Relaxed structures from a DFT study of Ru substituting for Si at the Σ5 (310)[001] symmetric tilt grain boundary in fluorite NiSi2

They can include metastable forms and reference structures, such as a clean host or a free molecule. Learned potentials proposed many of the starting structures, and made any amorphous part.

A slab (Ni56RuSi111), relaxed in r2SCAN with the first 26 atoms held:
168
Lattice="5.3861 8.5162 0 -5.3861 8.5162 0 0 0 37.64" pbc="T T F"
Ni -0.23 6.217 18.13
Ni -0.23 14.733 18.13
Si -4.056 10.479 18.212
Si 1.33 10.479 18.212
Si -1.439 10.577 18.234
Si 3.947 10.577 18.234
Si -1.525 4.531 19.101
Si -1.525 13.046 19.101
Si 1.354 4.805 19.171
Ni -2.628 8.946 19.198
Ni 2.758 8.946 19.198
Si 1.354 13.321 19.171
Ni -4.043 7.02 19.839
Si -1.496 6.996 19.829
Ni 1.343 7.019 19.839
Si 3.89 6.996 19.829
Si 0.082 2.97 19.974
Si 0.082 11.487 19.974
Ni -2.606 5.163 21.07
Ni 2.78 5.162 21.07
Si -3.947 8.991 21.174
Si 1.439 8.991 21.174
Si -1.452 9.127 21.224
Si 3.934 9.127 21.224
Ni 0.034 2.175 22.011
Ni 0.034 10.691 22.011
Si 2.346 12.658 6.477
Si -1.914 11.225 7.333
Si -1.406 2.618 7.359
Si 1.046 2.872 7.461
Si 0.426 11.742 7.468
Ni -0.293 9.669 8.145
Ru -1.309 13.555 8.075
Si 1.108 14.02 8.094
Si 1.596 5.292 8.207
Ni -0.238 0.903 8.255
Si 3.751 7.517 8.567
Si -3.992 7.883 8.808
Si 1.232 7.975 8.781
Si -1.549 7.919 8.921
Ni 2.532 12.212 8.933
Ni -2.967 11.947 9.277
Ni -0.069 6.253 9.713
Si 1.188 10.461 9.687
Si 3.823 10.485 9.773
Si 1.115 1.77 9.858
Si -1.516 10.362 9.874
Ni -0.02 14.824 9.954
Si -1.459 4.538 10.519
Si -1.4 13.048 10.463
Ni 2.537 8.756 10.626
Si 1.26 13.032 10.63
Si 1.105 4.528 10.682
Ni -2.829 8.715 10.791
Si -1.432 7.02 11.417
Si 1.204 7.072 11.415
Ni -0.196 2.782 11.524
Si 3.902 7.099 11.451
Ni -0.088 11.304 11.48
Si -4.156 7.07 11.572
Ni 2.569 5.388 12.305
Si 1.225 9.605 12.316
Si 3.868 9.596 12.315
Ni -2.775 5.354 12.352
Si -4.203 9.619 12.378
Si -1.461 9.635 12.356
Si 1.224 3.671 13.137
Si -1.472 12.194 13.103
Si 1.241 12.178 13.145
Si -1.49 3.65 13.174
Ni -0.129 7.915 13.163
Ni -0.171 16.455 13.236
Si -1.477 6.241 14.026
Si 1.227 6.243 14.009
Si 3.875 6.245 14.015
Ni -2.812 10.508 14.035
Ni 2.556 10.471 14.039
Si 1.222 14.761 14.011
Ni -0.115 4.527 14.815
Ni -0.13 13.053 14.792
Si -4.181 8.814 14.886
Si -1.467 8.798 14.868
Si 1.201 8.788 14.867
Si 3.9 8.799 14.911
Si -1.457 2.847 15.688
Si 1.224 2.857 15.704
Ni -2.858 7.135 15.718
Ni 2.518 7.123 15.737
Si -1.455 11.377 15.691
Si 1.205 11.371 15.691
Si -1.496 5.406 16.481
Si 1.186 5.398 16.53
Ni -0.103 9.667 16.544
Si -1.494 13.918 16.479
Si 1.182 13.922 16.518
Ni -0.096 1.16 16.562
Ni -2.822 12.251 17.337
Ni 2.556 12.252 17.322
Si -1.475 7.994 17.391
Si 3.911 7.993 17.391
Si -4.134 7.938 17.596
Si 1.246 7.939 17.598
Si -4.004 6.657 22.082
Si 1.383 6.656 22.082
Si -1.302 6.674 22.176
Si 4.084 6.674 22.176
Si -1.335 3.991 22.711
Si 1.429 3.996 22.711
Si -1.336 12.507 22.71
Si 1.429 12.512 22.71
Ni -2.646 8.306 23.073
Ni 2.741 8.306 23.073
Ni 0.049 5.702 23.704
Si -4.003 10.02 23.745
Si 1.383 10.02 23.745
Ni 0.05 14.217 23.704
Si -1.296 10.023 23.768
Si 4.091 10.024 23.768
Si -4.013 7.398 24.64
Si 1.373 7.398 24.64
Ni -2.651 11.718 24.561
Ni 2.735 11.718 24.56
Si -1.279 7.412 24.668
Si 4.108 7.412 24.668
Ni 0.054 0.621 25.442
Si 1.382 4.848 25.397
Si -1.29 4.85 25.392
Ni 0.054 9.137 25.442
Si -1.289 13.366 25.392
Si 1.382 13.364 25.397
Si -1.313 2.312 26.279
Si 1.408 2.313 26.28
Ni -2.649 6.514 26.289
Ni 2.737 6.514 26.288
Si -1.313 10.828 26.279
Si 1.408 10.829 26.279
Ni 0.044 3.987 27.086
Si -3.963 8.263 27.102
Si -1.329 8.263 27.103
Si 1.424 8.263 27.102
Si 4.057 8.263 27.103
Ni 0.044 12.503 27.086
Ni -2.643 9.939 27.924
Ni 2.743 9.939 27.923
Si -1.293 5.667 27.982
Si 1.383 5.667 27.981
Si -1.293 14.183 27.982
Si 1.383 14.183 27.982
Ni 0.045 7.407 28.637
Ni 0.044 15.924 28.637
Si -1.333 3.153 28.884
Si 1.426 3.15 28.877
Si -1.333 11.669 28.884
Si 1.426 11.666 28.878
Ni -2.649 4.888 29.618
Ni 2.737 4.887 29.618
Si -3.997 9.03 29.714
Si -1.296 9.032 29.72
Si 1.389 9.031 29.713
Si 4.091 9.032 29.72
Ni 0.049 2.179 30.315
Ni 0.049 10.695 30.315
Si -1.156 6.485 30.467
Si 1.248 6.483 30.468
Si -1.157 15.002 30.467
Si 1.246 14.999 30.468
Ni -2.648 7.993 31.138
Ni 2.738 7.995 31.139

A slab (Ni56RuSi111), relaxed in r2SCAN with the first 26 atoms held:
168
Lattice="5.3861 8.5162 0 -5.3861 8.5162 0 0 0 37.64" pbc="T T F"
Ni -0.23 6.217 18.13
Ni -0.23 14.733 18.13
Si -4.056 10.479 18.212
Si 1.33 10.479 18.212
Si -1.439 10.577 18.234
Si 3.947 10.577 18.234
Si -1.525 4.531 19.101
Si -1.525 13.046 19.101
Si 1.354 4.805 19.171
Ni -2.628 8.946 19.198
Ni 2.758 8.946 19.198
Si 1.354 13.321 19.171
Ni -4.043 7.02 19.839
Si -1.496 6.996 19.829
Ni 1.343 7.019 19.839
Si 3.89 6.996 19.829
Si 0.082 2.97 19.974
Si 0.082 11.487 19.974
Ni -2.606 5.163 21.07
Ni 2.78 5.162 21.07
Si -3.947 8.991 21.174
Si 1.439 8.991 21.174
Si -1.452 9.127 21.224
Si 3.934 9.127 21.224
Ni 0.034 2.175 22.011
Ni 0.034 10.691 22.011
Si 2.386 4.072 6.622
Si 2.491 12.433 6.722
Si 1.788 10.198 7.501
Si 0.72 2.71 7.565
Si -1.013 11.813 7.611
Si -0.97 4.351 8.017
Ni -0.333 9.763 8.115
Si 0.776 13.349 8.063
Si 1.529 5.658 8.173
Ni -0.027 0.692 8.391
Si -3.762 7.792 8.809
Ru 1.291 7.925 8.77
Si -1.401 7.923 8.893
Si 3.607 7.885 8.974
Ni 2.495 11.891 9.087
Ni -2.909 12.185 9.054
Ni -0.317 5.99 9.614
Ni -0.007 14.893 9.641
Si 3.938 10.319 9.831
Si -4.152 10.405 9.849
Si -1.56 10.485 9.8
Si 1.143 10.241 9.881
Si -1.462 13.127 10.501
Si -1.528 4.38 10.606
Si 1.173 13.02 10.554
Si 1.153 4.509 10.65
Ni -2.785 8.78 10.776
Ni 2.583 8.742 10.9
Si 1.12 7.039 11.201
Si -1.469 7.002 11.368
Si 3.996 7.045 11.425
Si -4.159 7.075 11.441
Ni -0.163 11.345 11.491
Ni -0.11 2.766 11.562
Ni -2.846 5.354 12.313
Ni 2.565 5.416 12.294
Si -4.155 9.602 12.391
Si 3.931 9.62 12.402
Si -1.471 9.658 12.372
Si 1.182 9.651 12.398
Ni -0.159 7.898 13.11
Si -1.512 12.205 13.125
Si 1.213 12.174 13.149
Si -1.5 3.664 13.156
Si 1.25 3.688 13.152
Ni -0.117 16.424 13.209
Si -1.505 6.241 13.993
Si 1.224 6.265 13.984
Si 3.871 6.256 14.012
Si 1.226 14.75 14.014
Ni -2.809 10.509 14.071
Ni 2.561 10.505 14.074
Ni -0.131 4.541 14.797
Si 1.194 8.778 14.846
Ni -0.148 13.051 14.795
Si -4.167 8.8 14.885
Si -1.468 8.783 14.858
Si 3.917 8.794 14.892
Si -1.455 2.86 15.707
Si 1.208 2.865 15.704
Ni -2.85 7.125 15.727
Ni 2.523 7.136 15.736
Si -1.454 11.374 15.709
Si 1.198 11.384 15.709
Si -1.494 5.405 16.482
Si 1.181 5.412 16.512
Ni -0.099 9.654 16.536
Si -1.504 13.926 16.482
Si 1.179 13.921 16.515
Ni -0.096 1.152 16.554
Ni -2.833 12.259 17.338
Ni 2.552 12.259 17.337
Si -1.474 7.991 17.392
Si 3.908 7.994 17.394
Si -4.132 7.938 17.598
Si 1.251 7.937 17.602
Si -4.003 6.657 22.082
Si 1.383 6.656 22.083
Si -1.302 6.675 22.176
Si 4.083 6.675 22.176
Si -1.335 3.992 22.71
Si 1.429 3.997 22.71
Si -1.336 12.508 22.71
Si 1.429 12.513 22.71
Ni -2.646 8.307 23.074
Ni 2.741 8.307 23.074
Ni 0.05 5.703 23.704
Si -4.003 10.021 23.745
Si 1.383 10.021 23.745
Ni 0.05 14.219 23.704
Si -1.296 10.025 23.768
Si 4.09 10.025 23.768
Si -4.014 7.399 24.64
Si 1.373 7.4 24.64
Ni -2.651 11.72 24.56
Ni 2.735 11.72 24.56
Si -1.278 7.413 24.668
Si 4.107 7.413 24.668
Ni 0.054 0.623 25.442
Si 1.382 4.85 25.398
Si -1.29 4.852 25.392
Ni 0.054 9.139 25.442
Si -1.29 13.368 25.392
Si 1.382 13.366 25.397
Si -1.314 2.314 26.279
Si 1.408 2.314 26.279
Ni -2.649 6.516 26.29
Ni 2.737 6.516 26.29
Si -1.314 10.83 26.279
Si 1.408 10.831 26.279
Ni 0.044 3.988 27.086
Si -3.963 8.265 27.103
Si -1.329 8.265 27.103
Si 1.423 8.265 27.103
Si 4.057 8.265 27.103
Ni 0.044 12.505 27.086
Ni -2.643 9.94 27.924
Ni 2.743 9.941 27.924
Si -1.293 5.669 27.982
Si 1.383 5.668 27.982
Si -1.293 14.185 27.982
Si 1.383 14.185 27.982
Ni 0.044 7.409 28.637
Ni 0.044 15.926 28.637
Si -1.334 3.155 28.884
Si 1.426 3.152 28.878
Si -1.333 11.671 28.884
Si 1.426 11.668 28.878
Ni -2.649 4.889 29.619
Ni 2.737 4.889 29.619
Si -3.997 9.032 29.714
Si -1.296 9.034 29.72
Si 1.389 9.032 29.714
Si 4.09 9.034 29.72
Ni 0.048 2.181 30.316
Ni 0.048 10.697 30.315
Si -1.157 6.487 30.467
Si 1.247 6.485 30.469
Si -1.157 15.003 30.467
Si 1.246 15.001 30.468
Ni -2.649 7.996 31.139
Ni 2.737 7.996 31.139

A slab (Ni56RuSi111), relaxed in r2SCAN with the first 26 atoms held:
168
Lattice="5.3861 8.5162 0 -5.3861 8.5162 0 0 0 37.64" pbc="T T F"
Ni -0.23 6.217 18.13
Ni -0.23 14.733 18.13
Si -4.056 10.479 18.212
Si 1.33 10.479 18.212
Si -1.439 10.577 18.234
Si 3.947 10.577 18.234
Si -1.525 4.531 19.101
Si -1.525 13.046 19.101
Si 1.354 4.805 19.171
Ni -2.628 8.946 19.198
Ni 2.758 8.946 19.198
Si 1.354 13.321 19.171
Ni -4.043 7.02 19.839
Si -1.496 6.996 19.829
Ni 1.343 7.019 19.839
Si 3.89 6.996 19.829
Si 0.082 2.97 19.974
Si 0.082 11.487 19.974
Ni -2.606 5.163 21.07
Ni 2.78 5.162 21.07
Si -3.947 8.991 21.174
Si 1.439 8.991 21.174
Si -1.452 9.127 21.224
Si 3.934 9.127 21.224
Ni 0.034 2.175 22.011
Ni 0.034 10.691 22.011
Si 2.643 12.549 6.624
Si 2.607 4.458 6.654
Si 1.517 2.413 7.296
Si 0.836 11.401 7.437
Si -0.827 3.125 7.551
Si 0.795 4.903 8.053
Si -0.862 13.258 8.076
Ru 1.349 13.936 8.118
Ni 0.001 0.989 8.174
Ni -0.119 9.475 8.259
Si -4.095 7.722 8.846
Si -1.581 7.797 8.89
Si 1.358 7.894 8.934
Si 3.805 7.927 8.903
Ni 2.715 11.951 8.99
Ni -2.766 12.068 9.01
Ni -0.035 6.195 9.769
Si -1.488 10.345 9.777
Si 4.003 10.341 9.785
Si -4.106 10.385 9.82
Si 1.248 10.399 9.785
Ni -0.306 14.775 9.887
Si 1.281 13.079 10.399
Si -1.436 4.491 10.571
Si 1.246 4.466 10.603
Si -1.502 13.005 10.647
Ni -2.853 8.7 10.74
Ni 2.578 8.802 10.796
Si -1.445 7.02 11.389
Si 1.22 7.067 11.449
Ni -0.071 2.763 11.516
Si -4.243 7.05 11.479
Si 3.873 7.077 11.523
Ni -0.106 11.333 11.464
Ni -2.83 5.371 12.291
Si -1.468 9.628 12.304
Ni 2.531 5.366 12.372
Si -4.161 9.574 12.379
Si 3.934 9.643 12.381
Si 1.21 9.655 12.365
Si -1.484 3.668 13.108
Si -1.47 12.184 13.132
Si 1.233 12.192 13.126
Si 1.23 3.653 13.173
Ni -0.147 7.929 13.153
Ni -0.163 16.44 13.243
Si -1.509 6.247 13.995
Si 1.192 6.25 14.02
Si 3.876 6.239 14.04
Ni -2.79 10.492 14.033
Si 1.223 14.754 14
Ni 2.576 10.513 14.06
Ni -0.155 4.53 14.802
Ni -0.132 13.048 14.805
Si -4.169 8.801 14.887
Si -1.463 8.791 14.874
Si 1.208 8.804 14.856
Si 3.901 8.806 14.907
Si -1.459 2.855 15.711
Si 1.213 2.86 15.686
Ni -2.854 7.126 15.725
Ni 2.51 7.131 15.734
Si -1.447 11.366 15.701
Si 1.211 11.384 15.7
Si -1.503 5.405 16.486
Si 1.173 5.401 16.519
Ni -0.089 9.663 16.545
Si -1.503 13.921 16.485
Si 1.184 13.92 16.519
Ni -0.091 1.158 16.556
Ni -2.833 12.251 17.327
Ni 2.551 12.255 17.342
Si -1.471 7.993 17.389
Si 3.911 7.995 17.392
Si -4.133 7.939 17.597
Si 1.247 7.94 17.606
Si -4.003 6.657 22.082
Si 1.384 6.657 22.083
Si -1.302 6.674 22.176
Si 4.083 6.674 22.176
Si -1.335 3.992 22.711
Si 1.429 3.996 22.71
Si -1.335 12.508 22.71
Si 1.429 12.513 22.71
Ni -2.645 8.307 23.073
Ni 2.741 8.307 23.073
Ni 0.05 5.703 23.704
Si -4.003 10.021 23.746
Si 1.383 10.021 23.745
Ni 0.05 14.219 23.704
Si -1.296 10.025 23.769
Si 4.091 10.025 23.768
Si -4.013 7.4 24.64
Si 1.373 7.4 24.64
Ni -2.651 11.72 24.561
Ni 2.735 11.719 24.56
Si -1.278 7.413 24.668
Si 4.109 7.413 24.668
Ni 0.055 0.623 25.442
Si -1.29 4.852 25.392
Si 1.382 4.85 25.398
Ni 0.054 9.139 25.442
Si -1.289 13.368 25.393
Si 1.383 13.366 25.398
Si -1.313 2.314 26.279
Si 1.408 2.314 26.28
Ni -2.649 6.516 26.29
Ni 2.737 6.516 26.289
Si -1.313 10.83 26.28
Si 1.408 10.831 26.28
Ni 0.044 3.989 27.086
Si -3.962 8.265 27.103
Si -1.328 8.265 27.103
Si 1.424 8.265 27.103
Si 4.058 8.265 27.103
Ni 0.045 12.505 27.087
Ni -2.642 9.941 27.924
Ni 2.744 9.941 27.924
Si -1.293 5.669 27.982
Si 1.383 5.669 27.982
Si -1.293 14.185 27.982
Si 1.383 14.185 27.982
Ni 0.045 7.41 28.637
Ni 0.045 15.926 28.638
Si -1.333 3.155 28.884
Si 1.426 3.152 28.878
Si -1.333 11.671 28.884
Si 1.427 11.669 28.878
Ni -2.649 4.89 29.619
Ni 2.737 4.89 29.618
Si -3.996 9.032 29.714
Si -1.295 9.034 29.721
Si 1.39 9.033 29.714
Si 4.091 9.034 29.72
Ni 0.049 2.181 30.316
Ni 0.049 10.697 30.316
Si -1.155 6.487 30.467
Si 1.248 6.485 30.468
Si -1.157 15.003 30.467
Si 1.247 15.001 30.468
Ni -2.648 7.995 31.139
Ni 2.738 7.997 31.139
